{"compound": "H/Si(110) (H-capped everywhere but the reacting site)", "system": "band of the symmetric Si-Cl stretch of Cl bonded to Si (one mode per cell) at the reacting site after the step SiHCl3(g) → SiHCl2* + Cl* (at two bonded surface atoms (bare Ge and bare Ge)), slab model with a cell area of 1.3 nm²", "method": "r²SCAN+rVV10", "remark": "not checked against measurements; the product may have lower forms", "infrared band strength per cell for out-of-plane polarisation [km/mol]": 39}
{"compound": "cubic NbN (niobium nitride)", "space_group": "Fm-3m", "system": "tensile axis [100], superimposed isotropic tension held at 2 GPa, remaining stresses relaxed, with the hydrostatically expanded crystal as the stress and strain reference", "method": "r2SCAN meta-GGA", "remark": "in r2SCAN the structure is unstable, or nearly so, even before it's strained", "length of the most stretched Nb–N bond at 12.5% tensile strain [Å]": 2.486, "length of the most stretched Nb–N bond at 15% tensile strain [Å]": 2.542}